compound	system	functional	remark	result
melt-quenched amorphous InGaZnO4 (quench rate 270 K/ps)	O atom (bonded to 3 In and 1 Ga; 3.29 Å from the defect) at an O vacancy (charge 0; the missing O was bonded to 2 In and 1 Ga; nearest metals Ga at 1.1 Å, In at 2.0 Å, In at 3.0 Å, Zn at 3.2 Å and In at 3.6 Å)	LAK on r²SCAN geometries	such values missed their lab check; a learned potential made the glass; includes a lasting rearrangement of the glass	¹⁷O QCC (C_Q) -2.23 MHz
amorphous SiO2 with 4.1 OH/nm²	reaction O-H* + TiI4 → O-TiI3* + HI, supercell area of 1.45 nm²	optB88-vdW//r²SCAN+rVV10	not checked against measurements; one patch of a glass that a learned potential made; the slab has a lower form	reaction energy with the products still adsorbed, referenced to the separated reactants -0.96 eV; reaction energy between isolated reactants and isolated products -0.64 eV; product desorption energy 0.32 eV
a free-standing (011) film of 8 cation layers cut from polar orthorhombic (Pca21) HfO2	polar axis c, with 3 × (O replaced by NH) on each face per 37 Å² cell	r²SCAN+rVV10	not checked against measurements; includes the effect of the field from its faces' net charge	half the slab's total excess 2D stress along the 5.22 Å lattice vector (tensile positive) 0.73 N/m; surface excess stress per side of the slab, at right angles to the 5.22 Å cell axis (negative if compressive) 6.52 N/m; unsigned excess shear stress τ per film face along the cell's 5.22 Å side 0.48 N/m
Ru(chd)(CO)3 adsorbed on Ru(0001) precovered with 7.5 H per nm²	1.59 nm² cell, chd: 1,3-cyclohexadiene	rev-vdW-DF2	this method missed its lab check on clean surfaces	adsorption energy E_ads (negative = bound) -3.52 eV; weakening of adsorption relative to the clean surface (positive if weaker) 0.22 eV